| crystal | method | remark | smallest bond length between Ir of the adsorbate and Si of the surface [Å] | shortest adsorbate-surface Ir-Ir bond length [Å] | smallest bond length between P of the adsorbate and Ir of the surface [Å] | longest Ir–P bond in the adsorbed species [Å] | longest F–P bond in the adsorbed species [Å] |
|---|---|---|---|---|---|---|---|
| Ir(PF₃)₄(ads) on IrSi(011) (b < a < c setting) with outermost Si layer | rev-vdW-DF2 | some starts fell apart, so it may be short-lived | 2.54 | 3.03 | 2.34 | 2.49 | 1.76 |